First-principles data

With rev-vdW-DF2, we obtain for the reaction Rh(CH2CHCHCH2)Cp(g) + 18 N2O(g) → Rh(s) + 9 CO2(g) + 11/2 H2(g) + 18 N2(g) (remark: this method missed its lab check, putting depositions too far uphill) a reaction energy (electronic) of -41.68 eV, a free energy of reaction, ΔGr, at 200 °C and a partial pressure of 1 bar for each gas of -52.36 eV, a free energy of reaction, ΔGr, at 300 °C and a partial pressure of 1 bar for each gas of -54.23 eV and a free energy of reaction, ΔGr, at 400 °C and a partial pressure of 1 bar for each gas of -56.15 eV.
With rev-vdW-DF2, we obtain for the reaction Mo((CH3)3CN)2Cl2(g) + 1/2 N2H4(g) → Mo(s) + 2 CH3C(CH2)CH3(g) + H2(g) + 3/2 N2(g) + 2 HCl(g) (remark: this method missed its lab check, putting depositions too far uphill) a reaction energy (electronic) of 2.84 eV, a free energy of reaction, ΔGr, at 200 °C and a partial pressure of 1 bar for each gas of -1.26 eV, a free energy of reaction, ΔGr, at 300 °C and a partial pressure of 1 bar for each gas of -1.98 eV and a free energy of reaction, ΔGr, at 400 °C and a partial pressure of 1 bar for each gas of -2.70 eV.
With r2SCAN+rVV10//rev-vdW-DF2, we obtain for the reaction Ru(EtCp)(dmpd)(g) + 14 O2(g) → Ru(s) + 14 CO2(g) + 10 H2(g) (dmpd: 2,4-dimethylpentadienyl) (remark: this method missed its lab check, putting depositions too far uphill) a reaction energy (electronic) of -52.80 eV, a free energy of reaction, ΔGr, at 200 °C and a partial pressure of 1 bar for each gas of -59.13 eV, a free energy of reaction, ΔGr, at 300 °C and a partial pressure of 1 bar for each gas of -60.15 eV and a free energy of reaction, ΔGr, at 400 °C and a partial pressure of 1 bar for each gas of -61.20 eV.
Calculations on the reaction 1/2 [IrCl3]2(g) + 3/2 HCHO(g) → Ir(s) + 3/2 CO(g) + 3 HCl(g) with rev-vdW-DF2 (remark: this method missed its lab check, putting depositions too far uphill) yield a reaction energy (electronic) of -1.29 eV, a free energy of reaction, ΔGr, at 200 °C and a partial pressure of 1 bar for each gas of -3.13 eV, a free energy of reaction, ΔGr, at 300 °C and a partial pressure of 1 bar for each gas of -3.46 eV and a free energy of reaction, ΔGr, at 400 °C and a partial pressure of 1 bar for each gas of -3.79 eV.